Fm-3m BaSe(100) on R-3m YOF(0001) was studied in r2SCAN+rVV10, where its interfacial work of separation equals 0.36 J/m², its shortest nearest-neighbor distance across the interface equals 2.77 Å and its interface dipole (ID) equals -0.07 eV.
Within r2SCAN+rVV10 with HSE06 band edges, a magnesium silicon arsenide (001)/monoclinic gallium oxide (100) heterostructure is found to have a valence band offset of MgSiAs2 with respect to Ga2O3 of 2.74 eV and a conduction band offset of MgSiAs2 with respect to Ga2O3 of 0.32 eV.